crystal	symmetry	method	ħω_p [eV]	rms band velocity at the Fermi level [×10⁵ m/s]	ρλ [×10⁻¹⁶ Ω m²]	smallest principal plasma frequency [eV]	maximum plasma frequency [eV]	ρ × λ (best axis) [×10⁻¹⁶ Ω m²]
VW7	P4/mmm	DFT (r2SCAN)	6.45	8.33	10.8	6.42	6.47	10.8
CaSc2Co9	R-3m	DFT (r2SCAN)	3.24	2.55	16.3	3.17	3.28	15.7